Simulation summary

* perovskite CaTiO3 with 5 Hf for Ti in 8 formula units, one quasi-random cell, stress-free: GGA-PBEsol (remark: not checked against measurements) E − 0.375 E(perovskite CaTiO₃) − 0.625 E(perovskite CaHfO₃) 59.2 meV per formula unit